compound, space group, system, method, remark, electron affinity χ [eV]
ordered Mg₀.₅Zn₀.₅O (11-20), P3m1, 4.9-Å-thick slab, GGA-PBE, -, 3.41
Sn₂SiGeSe₈, -, 2D form, LDA, -, 5.86
Ge₃SSeTe (11-20), P3m1, 9.9-Å-thick slab, LDA, -, 4.35
ordered In₀.₅Ga₀.₅N (11-20), P3m1, 6.7-Å-thick slab, r2SCAN+D4, -, 4.44
Sc₂AlN₃ (scandium aluminum nitride), Cmc2₁, "(100) surface plane, 10.6-Å-thick slab", GGA-PBE, -, 1.21
PtS₂ (platinum sulfide), P-3m1, "2D form, 3-layer stack", r²SCAN, -, 4.94
PbSnS₂ (lead tin sulfide), Amm2, "(010) surface plane, 8.1-Å-thick slab", rVV10, -, 4.26
BaSnS₂ (barium tin sulfide), P2₁/c, "(010) surface plane, 18.7-Å-thick slab", GGA-PBE, -, 2.12
AgTaO3, R-3c, "(11-20) surface, 11.0 Å film", optB86b-vdW, -, 3.91
ordered AlP₀.₄As₀.₆ (11-20), R3m, 6.0-Å-thick slab, vdW-DF2, -, 4.86
ordered AlTe₀.₅Se₀.₅, -, 2D form, LDA, doubtful, 3.97
3C-SiC (110), F-43m, H-terminated 6.2 Å slab, GGA-PBEsol, -, 2.79
MgHg₂S₂Se (11-20), P3m1, 4.2-Å-thick slab, HSE, -, 3.28
Ga₂AlPAs₂ (010), Cm, 7.9-Å-thick slab, GGA-PBEsol, -, 4.21
cotunnite-type CaH₂ (010), Pnma, 8.9-Å-thick slab, GGA-PBEsol, -, 1.34
ZnSnSb2, I-42d, "(110) surface, 4.4 Å film", GGA-PBE, -, 4.25